Task: estimate the r2SCAN result for Ni₁₂SiSb₃ (#123).
Answer: formation energy -0.16 eV per atom

Q: What does r2SCAN give for AmCs₂Te₃O₁₂ (#166)?
A: The formation energy is -1.65 eV per atom.

Task: estimate the r2SCAN result for strontium rhodium platinum antimonide (Sr₂RhPt₃Sb₄) (#115).
Answer: formation energy -0.83 eV per atom

Task: estimate the r2SCAN result for LaCuZn₄ intermetallic (#187).
Answer: formation energy -0.33 eV per atom